Computed values

maricite-type AgMgVO4
functional: r2SCANh
E_form: -2.2 eV atom⁻¹

Pb2ZnF6 (No. 64)
functional: DFT-r2SCAN
E_form: -2.6 eV atom⁻¹